Crystal; Space group; Case; Method; Remark; Result
ScSbO4; #109; V_Sc⁰, cell size N_atoms = 24; DFT-HSE06; -; "calculated E_gap (HOMO-LUMO) 0.686 eV; total magnetization of the cell 3 Bohr magnetons; largest on-site spin moment 0.707 Bohr magnetons"
Ba2TeH2; #139; (1 0 0) surface, 13.0 Å thin film; vdW-DF3-opt2; -; VBM depth below vacuum 2.69 eV
K2CdSiTe4; #121; (1 0 0) surface, 8.5 Å thin film; DFT-HSE06; -; VBM depth below vacuum 5.89 eV
SrCuAs; -; (11-20) film, thickness t ≈ 8 Å (ordered-cell indices), P substitution at the outermost As sites; BLYP; -; electron affinity χ 2.23 eV
Mo5B2P; I4/mcm; Ta substituting for Mo (site 3 of 3), 5% Ta; DFT-HSE06; -; N(E) within ~0.4 eV of E_F 0.491 states/eV per atom
Pt9Zn2In; #123; V_Pt⁰ (site 1 of 4), cell size N_atoms = 24; WC; -; N(E) within ~0.4 eV of E_F 0.793 states/eV per atom
Hf5TaRu6; #71; -; DFT-PBEsol; -; compression modulus 222 GPa
K3Au3As2; R-3m; Pb substituting for Au, 1 in 12; DD-r²SCANH; doubtful; "total magnetization of the cell 0.250 Bohr magnetons; largest on-site spin moment 0.160 Bohr magnetons"
CoIn8; #157; Pb_In (next to 9 In), substitution level 1/24; vdW-DF-cx; doubtful: it includes the strain energy of another functional's geometry; substitution energy 0.14 eV
W5MoN6; #156; Ta_W (site 5 of 5), substitution level 1/20; AM05; doubtful: it includes the strain energy of another functional's geometry; substitution energy -1.01 eV
Mg2Sc2Ir4B; #139; (1 0 1) surface, 14.0 Å thin film; HSE12s; -; vacuum work function 4.08 eV
Bi2STeI2; -; neutral S-on-Te antisite in a sheet, 36-atom cell, from the pure elements; r²SCAN+D4; doubtful: it includes the strain energy of another functional's geometry; defect formation enthalpy ΔH_f -0.40 eV
Ru3Co5Si8; R3; -; PBEsol+DMFT; -; "largest local d moment surviving at long times in the paramagnet 0.303 Bohr magnetons; max. instantaneous d moment 1.397 Bohr magnetons"
RhAsTe; #29; (1 0 0) surface, 9.2 Å thin film; HSEsol; -; electron affinity χ 4.78 eV
In4PAs3; P2221; Si substituting for As (site 3 of 3), 1 in 12; DFT-HSE06; -; "calculated largest spacing between adjacent energy levels near the Fermi level 0.309 eV; calculated E_gap (HOMO-LUMO) 0.000 eV; largest on-site spin moment 0.116 Bohr magnetons"
LiAuS2; #12; (1 0 0) surface, 6.7 Å thin film; AM05; -; VBM depth below vacuum 6.02 eV
Ca2VO4; -; (010) film, thickness t ≈ 14 Å (ordered-cell indices), Pb substitution at the outermost Ca sites; BEEF-vdW; -; "N(E) within ~0.2 eV of E_F 0.244 states/eV per atom; spin polarization ratio near the Fermi energy 87.81 %; largest on-site spin moment 0.950 Bohr magnetons"
ThOs2; #227; -; r²SCAN+rVV10; -; N(E) within ~0.4 eV of E_F 0.887 states/eV per atom
BaGaGe; P63/mmc; Si substituting for Ge, 6.25% Si; DFT-PBEsol; -; N(E) within ~0.4 eV of E_F 0.470 states/eV per atom
AgGeAsO5; C2/c; neutral As-on-Ge antisite, 32-atom cell, from the pure elements; DFT-PBEsol; -; defect formation enthalpy ΔH_f 2.34 eV
IrAl3; #194; -; TM; -; N(E) within ~0.4 eV of E_F 0.227 states/eV per atom
RbLiZnSe2; I-4m2; Sb substituting for Se, 1 in 18; CAM-B3LYP; -; "calculated largest spacing between adjacent energy levels near the Fermi level 4.048 eV; calculated E_gap (HOMO-LUMO) 4.048 eV; total magnetization of the cell 1 Bohr magnetons; largest on-site spin moment 0.370 Bohr magnetons"
CrRh2; #194; (10-10) surface, 4.6 Å thin film; GAM; doubtful; net spin moment 0.24 μ_B/atom
Zr3Mn8Ga; #156; V_Zr⁰ (next to 12 Mn and 4 Zr), 36-atom supercell, referenced to the pure elements; DFT-HSE06; doubtful: it includes the strain energy of another functional's geometry; defect formation enthalpy ΔH_f -2.96 eV